First-principles data

According to r2SCAN, CaIn2Pt4Y (P-6m2) has a mean Bader basin volume (Ca) of 12.6 Å³, a mean Bader basin volume (Y) of 14.6 Å³, a mean Bader basin volume (Pt) of 24.5 Å³ and a mean Bader basin volume (In) of 18.6 Å³.